formula	symmetry	method	optical dielectric constant calculated with r2SCAN
sodium barium bromide (NaBaBr₃)	Pnma	r²SCAN	3.23
ordered Sr₀.₇₅Ca₀.₂₅O	Pm3̄m	r²SCAN	3.53
lithium hafnium tungsten nitride (Li₂HfWN₄)	Pc	r²SCAN	6.25
Nb₃TeIBr₃Cl₃	Cm	r²SCAN	6.38